Simulation summary

Task: estimate the PBE+D3(BJ) result for Mo2W2S3Se5 [P3m1].
Answer: theoretical band gap Eg 0.6 eV